Computed values

We ran DFT (r2SCAN) on RuLaGe<sub>3</sub> (Pm-3n, No. 223) and found that its theoretical band gap is 0.00 eV.
When ordered Sr<sub>2</sub>Ag<sub>3</sub>Hg<sub>0.5</sub>Cd<sub>0.5</sub>As<sub>3</sub>O<sub>12</sub> (P-1, No. 2) is calculated with r²SCANh, the theoretical band gap is 2.19 eV.